Simulation summary

crystal, space group, system, expt., functional, result
Ge2 Ni2 Pd1 W1, "P4mm, no. 99", -, -, optPBE-vdW, calculated E_g 0.00 eV
Al4 Ga1 N2 P4 Sb1, "Cm, no. 8", -, -, hybrid DFT (HSE06), D_calc 3.489 g/cm3; average nearest-neighbor distance 2.067 Å; length of lattice vector a 6.321 Å; lattice parameter b 10.79 Å; lattice constant c 6.511 Å; β (conventional cell) 104.8 degrees
Pt3PdNi4, Pmm2, -, -, PET-OMat-S (machine-learned potential), shear modulus (VRH average) 70.38 GPa; VRH-averaged elastic modulus E 189.6 GPa; VRH Poisson's ratio 0.347; polycrystalline longitudinal sound velocity 4.561 km s⁻¹; v_t (polycrystal) 2.210 km s⁻¹; Θ_D (elastic) 311.7 K
orthorhombic tridymite (silicon dioxide), "C222_1, no. 20", -, "SiO2 (amorphous): electron mass = 0.5 m_e (film, tunnelling effective mass, thermally grown thin oxide, Fowler-Nordheim tunnelling)", DFT (r2SCAN), average electron effective mass 0.56 m_0
Cu5 Ir1 Ni1, "Cm, no. 8", -, -, DFT (PBEsol), D_calc 11.56 g/cm3; average nearest-neighbor distance 2.491 Å; length of lattice vector a 8.469 Å; lattice parameter b 2.540 Å; lattice constant c 7.626 Å; β (conventional cell) 95.22 degrees
ordered Al0.5Ga0.5N, "P3m1, no. 156", uniaxial [11-20] strain of +2.4%, -, WC, calculated E_g 2.38 eV
Ag3 Nb4, "P6/mmm, no. 191", -, -, PET-MAD-S 1.6 (machine-learned potential), shear modulus (VRH average) 28.06 GPa; VRH-averaged elastic modulus E 78.17 GPa; elastic stiffness coefficient c11 228.8 GPa; elastic stiffness coefficient c12 131.5 GPa; elastic stiffness coefficient c13 92.55 GPa; elastic stiffness coefficient c33 113.9 GPa
CaCuO2, Cmmm, at 4 GPa, -, DFT (r2SCAN), length of lattice vector a 5.356 Å; lattice parameter b 10.93 Å; lattice constant c 3.097 Å; D_calc 4.969 g/cm3; average nearest-neighbor distance 2.045 Å; shortest center-to-vertex distance in the Ca coordination polyhedron 2.399 Å